DFT results

Q: What does GGA-PBEsol give for Fe3 Te1 (space group P4/nmm, No. 129) (remark: the magnetic order is undecided)?
A: The largest local moment is 1.61 Bohr magnetons, the μ_0M is 0.00 T and the magnitude of the spin polarisation of the Fermi-level density of states is 0.00 %.

Task: estimate the r2SCAN+U result for Mg2 Ni1 O3 (space group Immm, No. 71).
Answer: largest local moment 1.68 Bohr magnetons, μ_0M 0.00 T and energy advantage of parallel spin alignment over the best alternative arrangement -47 meV per magnetic atom

Task: estimate the r²SCAN result for Al2 Co1 Fe4 Ti1 (space group R3m, No. 160).
Answer: largest local moment 2.78 Bohr magnetons, μ_0M 1.08 T, magnitude of the spin polarisation of the Fermi-level density of states 47 % and energy advantage of parallel spin alignment over the best alternative arrangement 15 meV per magnetic atom

Task: estimate the r²SCAN result for Fe6 Ge1 Sb4 Ta5 (space group P1, No. 1).
Answer: largest local moment 2.35 Bohr magnetons, μ_0M 0.00 T and energy advantage of parallel spin alignment over the best alternative arrangement -7 meV per magnetic atom

Q: What does r2SCAN+U give for Mg30ZnCrO32 (space group P4/mmm) (remark: the magnetic order is undecided)?
A: The largest local moment is 3.16 Bohr magnetons, the μ_0M is 0.08 T and the energy advantage of parallel spin alignment over the best alternative arrangement is 0.0 meV per magnetic atom.

Q: What does HSE give for Li3CrF6 (space group R3)?
A: The largest local moment is 2.43 Bohr magnetons, the μ_0M is 0.35 T and the energy advantage of parallel spin alignment over the best alternative arrangement is 0.0 meV per magnetic atom.

Task: estimate the r2SCAN+U result for Cu2 O6 Pb1 W1 (space group Cmcm, No. 63).
Answer: largest local moment 0.67 Bohr magnetons, μ_0M 0.00 T and energy advantage of parallel spin alignment over the best alternative arrangement -26 meV per magnetic atom

Task: estimate the r²SCAN result for Co8 Ir1 (space group I4/mmm, No. 139).
Answer: largest local moment 2.01 Bohr magnetons, μ_0M 1.83 T, magnitude of the spin polarisation of the Fermi-level density of states 58 % and energy advantage of parallel spin alignment over the best alternative arrangement 215 meV per magnetic atom